Computed values

- monoclinic HfTa₂MoC₃ (Cm): r2SCAN+SOC theoretical electronic band gap 0.00 eV
- (1 0 0)-oriented tetragonal CaLa₂Pt₂ surface (P4/mbm), d_slab = 7.9 Å: hybrid DFT (HSE06) theoretical electronic band gap 0.00 eV
- Sc3CuAl2, (101) film, about 12 Å thick ({310} on the underlying cubic axes), with Ga for the outermost Al: DFT (r2SCAN) theoretical electronic band gap 0.00 eV
- monoclinic Al₂SeSTe (Cc): hybrid DFT (HSE06) theoretical electronic band gap 3.45 eV
- (0 1 0)-oriented monoclinic Fe₉Ge surface (C2/m), d_slab = 4.0 Å: HSE12s theoretical electronic band gap 0.00 eV
- (0001)-oriented hexagonal Cu₂Sn₃ surface (P6₃/mmc), d_slab = 6.3 Å: DFT (LDA) theoretical electronic band gap 0.00 eV
- tetragonal RbAgBr₃ (I4/m): hybrid DFT (HSE06) theoretical electronic band gap 0.00 eV
- PdSnSe4 (C2/m), sheet, 2 layers: DFT (LDA) theoretical electronic band gap 0.51 eV